Simulation summary

Within ωB97M-V/SMD//B3LYP-D4, hydrolysis of the Si-N bond of SiF₂-NH in ring SiF₂NH(SiH₂NH), a cluster model of silicon nitride, in water (associative pathway in pure water, 3 extra explicit H2O) (remark: this method missed its lab check; ωB97M-V's Si-N barriers are far below those from measured etch rates) is found to have a Gibbs free energy barrier at 25 °C (largest rise from the reactants or any preceding minimum) of 27.6 kJ/mol and a lg(k/s⁻¹) per bond from Eyring theory in pure H2O at 25 °C of 8.0. Si-Ge oxidation in SiH₂(GeH₃)-GeH₃ (cluster model for SiGe) by peroxyethanoic acid with added HF, aqueous (3 additional explicit waters, 1 M preassociated etchant, alternative (not the lowest) path, multistep oxidation) was studied in LC-ωPBE-D3(BJ)/SMD//B3LYP-D4 (remark: this method missed its lab check; rough, as a constrained structure stands in for a saddle; ωB97M-V's barriers for Ge and SiGe are far above those from measured etch rates), where its Gibbs free energy barrier at 25 °C (largest rise from the reactants or any preceding minimum) equals 136.4 kJ/mol. the aqueous cleavage of the Si-Si bond of SiH2(NH2)-SiH3 (a cluster model of silicon-rich nitride) by water (associative pathway in pure water, 3 extra explicit H2O) was studied in LC-ωPBE-D3(BJ)/SMD//B3LYP-D4 (remark: this method missed its lab check), where its Gibbs free energy barrier at 25 °C (largest rise from the reactants or any preceding minimum) equals 85.0 kJ/mol and its lg(k/s⁻¹) per bond from Eyring theory in pure H2O at 25 °C equals -2.1. cleavage of the indium-nitrogen (In-N) bond of the InN model cluster In(NH₂)₂(NH₃)-NHIn(NH₂)₂(NH₃) by H₂O₂ in water, the O-O bond of H₂O₂ remaining whole (3 additional explicit waters, etchant concentration 1 mol/L, via initial coordination of the entering group to the metal) was studied in ωB97M-V/C-PCM//B3LYP-D4 (remark: this method missed its lab check; the metal has fewer neighbors than in many solids, so may react far more easily than its film; the metal may hold too few waters; ωB97M-V's barriers on metals are below measured ones; forms with a further bridge, which can be much lower, were left out), where its Gibbs free energy barrier at 25 °C (largest rise from the reactants or any preceding minimum) equals 48.8 kJ/mol and its common logarithm of the transition-state theory (TST) rate per bond per second in 1 molar etchant at 25 °C equals 4.2. Within PBE0-D3(BJ)/SMD//B3LYP-D4, the aqueous oxidation of the Si-P bond of SiH2(OH)-PH2 (a cluster model of phosphorus-doped silicon) by peracetic acid with HF (3 additional explicit waters, 1 M preassociated etchant, alternative (not the lowest) path, multistep oxidation) (remark: this method missed its lab check; the vibrations don't confirm a saddle) is found to have a Gibbs free energy barrier at 25 °C (largest rise from the reactants or any preceding minimum) of 68.2 kJ/mol. Within ωB97M-V/SMD//B3LYP-D4, the oxidative attack of Br₂ on the Ge–Si bond of the GeH₂(SiH₃)–SiH₃ cluster model of SiGe in water (microsolvated by 3 additional waters, 1 mol/L etchant, concerted oxidation) (remark: this method missed its lab check; ωB97M-V's barriers for Ge and SiGe are far above those from measured etch rates) is found to have a Gibbs free energy barrier at 25 °C (largest rise from the reactants or any preceding minimum) of 109.6 kJ/mol, a common logarithm of the transition-state theory (TST) rate per bond per second in 1 molar etchant at 25 °C of -6.4 and a log_10 of the second-order transition-state theory rate constant per bond in M⁻¹ s⁻¹ (25 °C, dilute limit) of -6.4. Si–N bond cleavage in water of the SiON model cluster Si(OSiH₃)(NH₂)₂–NHSiH₃ by two equivalents of HF (1 M pre-complexed etchant, +3 explicit H2O, associative route, alternative to the lowest route found) was studied in PBE0-D3(BJ)/SMD//B3LYP-D4 (remark: this method missed its lab check; ωB97M-V's Si-N barriers are far below those from measured etch rates), where its Gibbs free energy barrier at 25 °C (largest rise from the reactants or any preceding minimum) equals 53.8 kJ/mol. wet cleavage of the Si-O bond of Si(C₆H₅)(OH)₂-OSiH₃ by water, no added acid or base (cluster model of a low-k film or silane monolayer) (microsolvated by 3 additional waters, in pure water, associative channel, not the lowest located) was studied in ωB97M-V/C-PCM//B3LYP-D4 (remark: this method missed its lab check), where its Gibbs free energy barrier at 25 °C (largest rise from the reactants or any preceding minimum) equals 99.5 kJ/mol. Within LC-ωPBE-D3(BJ)/SMD//B3LYP-D4, the aqueous cleavage of the Ge-Ge bond of Ge(OGeH3)2(GeH3)-GeH3 (a cluster model of germanium under its native oxide) by F⁻ (3 extra explicit H2O, [etchant] = 1 M, direct route, no adduct) (remark: this method missed its lab check; ωB97M-V's barriers for Ge and SiGe are far above those from measured etch rates) is found to have a Gibbs free energy barrier at 25 °C (largest rise from the reactants or any preceding minimum) of 136.5 kJ/mol and a common logarithm of the transition-state theory (TST) rate per bond per second in 1 molar etchant at 25 °C of -11.1. H₃PO₄-assisted hydrolysis of the Ge-H bond in Ge(GeH₃)₃-H, a Ge cluster model, in water (3 extra explicit H2O, [etchant] = 1 M, direct route, no adduct) was studied in PBE0-D3(BJ)/SMD//B3LYP-D4 (remark: this method missed its lab check; ωB97M-V's barriers for Ge and SiGe are far above those from measured etch rates), where its Gibbs free energy barrier at 25 °C (largest rise from the reactants or any preceding minimum) equals 150.6 kJ/mol and its common logarithm of the transition-state theory (TST) rate per bond per second in 1 molar etchant at 25 °C equals -13.6. aqueous-phase scission of the aluminum–nitrogen bond in Al(NH₂)₂(NH₃)-NHAl(NH₂)₂(NH₃) (a molecular model for AlN) by H₃PO₄ (3 additional explicit waters, etchant concentration 1 mol/L, via initial coordination of the entering group to the metal) was studied in ωB97M-V/C-PCM//B3LYP-D4 (remark: this method missed its lab check; the metal has fewer neighbors than in many solids, so may react far more easily than its film; the metal may hold too few waters; ωB97M-V's barriers on metals are below measured ones; forms with a further bridge, which can be much lower, were left out), where its Gibbs free energy barrier at 25 °C (largest rise from the reactants or any preceding minimum) equals 47.4 kJ/mol and its common logarithm of the transition-state theory (TST) rate per bond per second in 1 molar etchant at 25 °C equals 4.5. water-induced Ge–Si bond scission in aqueous Ge(SiH₃)(OH)F-SiH₃ (a molecular model of SiGe) (associative pathway in pure water, 3 extra explicit H2O) was studied in PBE0-D3(BJ)/SMD//B3LYP-D4 (remark: this method missed its lab check; ωB97M-V's barriers for Ge and SiGe are far above those from measured etch rates), where its Gibbs free energy barrier at 25 °C (largest rise from the reactants or any preceding minimum) equals 150.5 kJ/mol and its lg(k/s⁻¹) per bond from Eyring theory in pure H2O at 25 °C equals -13.6. aqueous-phase scission of the tin–oxygen bond in Sn(OH)₂F-OSn(OH)₃ (a molecular model for SnO₂) by HCl (explicit solvation by 3 extra waters, 1 molar etchant in preassociated form, bond from metal to entering group formed first) was studied in PBE0-D3(BJ)/SMD//B3LYP-D4 (remark: this method missed its lab check; the metal has fewer neighbors than in many solids, so may react far more easily than its film; the metal may hold too few waters; ωB97M-V's barriers on metals are below measured ones; forms with a further bridge, which can be much lower, were left out), where its Gibbs free energy barrier at 25 °C (largest rise from the reactants or any preceding minimum) equals 46.2 kJ/mol and its lg(k/s⁻¹) per bond from Eyring theory at 25 °C and c(preassociated etchant) = 1 mol/L equals 4.7. the aqueous reaction of HCl with the In-silicate model cluster [In(OH)₃-OSi(OH)₃]⁻ to break the In-O bond (explicit solvation by 3 extra waters, 1 molar etchant in preassociated form, bond from metal to entering group formed first) was studied in ωB97M-V/SMD//B3LYP-D4 (remark: this method missed its lab check; the metal has fewer neighbors than in many solids, so may react far more easily than its film; the metal may hold too few waters; ωB97M-V's barriers on metals are below measured ones; forms with a further bridge, which can be much lower, were left out), where its Gibbs free energy barrier at 25 °C (largest rise from the reactants or any preceding minimum) equals 25.8 kJ/mol and its lg(k/s⁻¹) per bond from Eyring theory at 25 °C and c(preassociated etchant) = 1 mol/L equals 8.3. aqueous-phase scission of the molybdenum–oxygen bond in MoO₂(OH)-OMoO₂OH (a molecular model for MoO₃) by H₃PO₄ (2 additional explicit waters, etchant concentration 1 mol/L, via initial coordination of the entering group to the metal) was studied in LC-ωPBE-D3(BJ)/SMD//B3LYP-D4 (remark: this method missed its lab check; a lower path may exist; the metal has fewer neighbors than in many solids, so may react far more easily than its film; the metal may hold too few waters; ωB97M-V's barriers on metals are below measured ones; forms with a further bridge, which can be much lower, were left out), where its Gibbs free energy barrier at 25 °C (largest rise from the reactants or any preceding minimum) equals 31.3 kJ/mol and its common logarithm of the transition-state theory (TST) rate per bond per second in 1 molar etchant at 25 °C equals 7.3. Within LC-ωPBE-D3(BJ)/SMD//B3LYP-D4, HF₂⁻ attack on a Si(OH)₂F-OSiH₃ cluster representing SiO₂ with Si–O bond rupture in aqueous medium (associative alternative to the lowest reaction path identified, at 1 M etchant with 2 more explicit waters) (remark: this method missed its lab check) is found to have a Gibbs free energy barrier at 25 °C (largest rise from the reactants or any preceding minimum) of 40.6 kJ/mol. Within ωB97M-V/C-PCM//B3LYP-D4, the oxidation of the Si-Si linkage in SiH₂(SiH₃)-SiH₃ (a molecular model of silicon) in aqueous media with H₂O₂ as the oxidant (microsolvated by 2 additional H2O, c(etchant) = 1 mol/L, oxidation in multiple steps) (remark: this method missed its lab check) is found to have a Gibbs free energy barrier at 25 °C (largest rise from the reactants or any preceding minimum) of 128.2 kJ/mol and a common logarithm of the transition-state theory (TST) rate per bond per second in 1 molar etchant at 25 °C of -9.7. Within ωB97M-V/C-PCM//B3LYP-D4, aqueous-phase Si–O bond scission in the SiO₂ cluster model Si(OSiH₃)(OH)₂-OH by HO₂⁻ without O–O cleavage in the anion (associative pathway, 3 additional explicit waters, etchant concentration 1 mol/L) (remark: this method missed its lab check) is found to have a Gibbs free energy barrier at 25 °C (largest rise from the reactants or any preceding minimum) of 71.8 kJ/mol and a common logarithm of the transition-state theory (TST) rate per bond per second in 1 molar etchant at 25 °C of 0.2. Within ωB97M-V/C-PCM//B3LYP-D4, the aqueous cleavage of the Ge-Ge bond of Ge(OH)F2-GeH3 (a cluster model of germanium) by HF2⁻ (3 further explicit waters, etchant at 1 mol/L, an alternative to the lowest path found, associative path) (remark: this method missed its lab check; rough, as a constrained structure stands in for a saddle; ωB97M-V's barriers for Ge and SiGe are far above those from measured etch rates) is found to have a Gibbs free energy barrier at 25 °C (largest rise from the reactants or any preceding minimum) of 131.5 kJ/mol. aqueous-phase Ga–O bond scission in the Ga₂O₃ cluster model Ga(OH)₂(H₂O)-OGa(OH)₂(H₂O) by HO₂⁻ without O–O cleavage in the anion (3 additional explicit waters, etchant concentration 1 mol/L, via initial coordination of the entering group to the metal) was studied in r²SCAN-D4/SMD//B3LYP-D4 (remark: this method missed its lab check; the metal has fewer neighbors than in many solids, so may react far more easily than its film; the metal may hold too few waters; ωB97M-V's barriers on metals are below measured ones; forms with a further bridge, which can be much lower, were left out), where its Gibbs free energy barrier at 25 °C (largest rise from the reactants or any preceding minimum) equals 35.2 kJ/mol and its common logarithm of the transition-state theory (TST) rate per bond per second in 1 molar etchant at 25 °C equals 6.6. the aqueous cleavage of the Si-O bond of SiF3-OTi(OH)3 (a cluster model of a silicate of Ti) by HF2⁻ (3 further explicit waters, etchant at 1 mol/L, associative path) was studied in ωB97M-V/SMD//B3LYP-D4 (remark: this method missed its lab check; the metal has fewer neighbors than in many solids, so may react far more easily than its film; the metal may hold too few waters; forms with a further bridge, which can be much lower, were left out), where its Gibbs free energy barrier at 25 °C (largest rise from the reactants or any preceding minimum) equals 61.7 kJ/mol and its common logarithm of the transition-state theory (TST) rate per bond per second in 1 molar etchant at 25 °C equals 2.0. Within PBE0-D3(BJ)/SMD//B3LYP-D4, HF₂⁻ attack on an In(NH₂)₂(NH₃)-NHIn(NH₂)₂(NH₃) cluster representing InN with In–N bond rupture in aqueous medium (3 additional explicit waters, etchant concentration 1 mol/L, via initial coordination of the entering group to the metal) (remark: this method missed its lab check; the metal has fewer neighbors than in many solids, so may react far more easily than its film; the metal may hold too few waters; ωB97M-V's barriers on metals are below measured ones; forms with a further bridge, which can be much lower, were left out) is found to have a Gibbs free energy barrier at 25 °C (largest rise from the reactants or any preceding minimum) of 52.3 kJ/mol and a common logarithm of the transition-state theory (TST) rate per bond per second in 1 molar etchant at 25 °C of 3.6. Within LC-ωPBE-D3(BJ)/SMD//B3LYP-D4, aqueous etching of the Si-P bond in a Si(OH)₃-PH₂ cluster modelling P-doped silicon by anionic HF₂⁻ (associative pathway, 3 additional explicit waters, etchant concentration 1 mol/L) (remark: this method missed its lab check) is found to have a Gibbs free energy barrier at 25 °C (largest rise from the reactants or any preceding minimum) of 55.0 kJ/mol and a common logarithm of the transition-state theory (TST) rate per bond per second in 1 molar etchant at 25 °C of 3.2. the cleavage of the Si–N bond of the silicon nitride cluster model SiF₃-NHSi(NH₂)₃ by H₃PO₄ in aqueous solution (associative alternative to the lowest reaction path identified, at 1 M etchant with 3 more explicit waters) was studied in PBE0-D3(BJ)/SMD//B3LYP-D4 (remark: this method missed its lab check; ωB97M-V's Si-N barriers are far below those from measured etch rates), where its Gibbs free energy barrier at 25 °C (largest rise from the reactants or any preceding minimum) equals 44.6 kJ/mol.